1. Ca₂Pd₃GaGe₄ (space group P-4m2, No. 115): HSE06 hybrid DFT DOS near E_F (about ±0.4 eV) 0.318 states/eV per atom